Calculated properties

Calculations on interstitial Ni in rhombohedral Bi2Se3 [R-3m] with r2SCAN+rVV10 yield a Bader charge of the Ni atom in charge state +2 of 0.72 e, a Bader charge of the Ni atom in charge state +1 of 0.42 e and a Bader charge of the Ni atom in charge state 0 of 0.19 e.

Calculations on a top Ni atom (originally bonded to 5 F) carrying 2 OCH3 (the surface has 2 F fewer) on (110) surface of NiF2 (1.20 nm^2 surface supercell) with r2SCAN+rVV10 yield a Bader net atomic charge (NAC) of Ni of 1.40 e, a Q_Bader(ligands, total) of -1.15 e, an outward displacement of the Ni atom of 0.05 Å, a minimum Ni-surface bond length of 1.96 Å and a number of surface bonds retained by the Ni atom of 3.

With DFT-r2SCAN, we obtain for Y-site Ni (NiY) in YAG (YAG) (remark: this charge state isn't settled) a Bader charge of the Ni atom in charge state +4 of 1.56 e, a Bader charge of the Ni atom in charge state +2 of 1.43 e, a Bader charge of the Ni atom in charge state +1 of 1.42 e and a Bader charge of the Ni atom in charge state 0 of 1.50 e.

With DFT-r2SCAN, we obtain for interstitial Ni in ZrSiO4 [I41/amd] a Bader charge of the Ni atom in charge state +3 of 1.38 e, a Bader charge of the Ni atom in charge state +2 of 1.21 e, a Bader charge of the Ni atom in charge state +1 of 0.74 e, a Bader charge of the Ni atom in charge state 0 of 0.25 e and a Bader charge of the Ni atom in charge state -2 of -0.50 e.